DFT results

When tetragonal Ta-W compound Ta8W (I4/mmm, No. 139) is calculated with DFT-r2SCAN, the plasma frequency is 6.63 eV, the r.m.s. Fermi speed is 5.31 ×10⁵ m/s, the ρλ is 6.30 ×10⁻¹⁶ Ω m², the minimum plasma frequency is 5.94 eV, the maximum plasma frequency is 7.83 eV and the product of resistivity and electron mean free path along the most favourable axis is 4.36 ×10⁻¹⁶ Ω m².
We ran r2SCAN+rVV10 on trigonal La-Ir compound La2Ir (P-3m1, No. 164) and found that its plasma frequency is 3.74 eV, its r.m.s. Fermi speed is 4.82 ×10⁵ m/s, its ρλ is 18.4 ×10⁻¹⁶ Ω m², its minimum plasma frequency is 3.72 eV, its maximum plasma frequency is 3.76 eV and its product of resistivity and electron mean free path along the most favourable axis is 16.7 ×10⁻¹⁶ Ω m².